Calculated properties

AgSrI in Pnma | r²SCAN | bulk modulus: 28 GPa
CsBaSb in P-62m | r²SCAN+rVV10 | formation enthalpy: -0.93 eV atom⁻¹